cubic CoF8Ge (P-43m) by r2SCAN+U (remark: the magnetic order is undecided) -> largest atomic moment 3.18 μB, magnetisation 0.37 T, lead of parallel spins over the best other order 0.0 meV per magnetic atom
Co3Cr2F15 (C2/c) by r2SCAN+U -> formation energy -2.5 eV/atom
monoclinic Br5CuKLi3 (P21) by r2SCAN+rVV10 -> formation energy -1.5 eV/atom
CdMnS2 (R3m) by HSE06 -> largest atomic moment 4.33 μB, magnetisation 0.00 T, lead of parallel spins over the best other order -50 meV per magnetic atom
orthorhombic CoIr2OsRe4 (Amm2) by r2SCAN -> shear modulus 219.4 GPa, Young's modulus 550 GPa
trigonal Fe4Ni9O15 (P3) by r2SCAN+U -> largest atomic moment 3.93 μB, magnetisation 0.00 T, lead of parallel spins over the best other order -119.2 meV per magnetic atom
α-BaZn2As2 (Pnma) by r2SCAN -> density 5.99 g/cm³, energy above competing phases -113 meV/atom, cohesive energy 2.98 eV/atom
monoclinic Cl6CrLi3 (C2/m) by r2SCAN+rVV10 (remark: the magnetic order is undecided) -> net magnetic moment 0.0 μB/atom
monoclinic ClO4TaTh (P21/m) by r2SCAN -> net magnetic moment 0.0 μB/atom
rhombohedral FeNa2O6Rh (R3) by PBEsol -> formation energy -1.2 eV/atom
rhombohedral F6RhV (R-3) by r2SCAN+U -> density 4.63 g/cm³, energy above competing phases 7 meV/atom
CaBe2Ge2-type As2LaNi2 by r2SCAN -> shear modulus 58 GPa, Young's modulus 151 GPa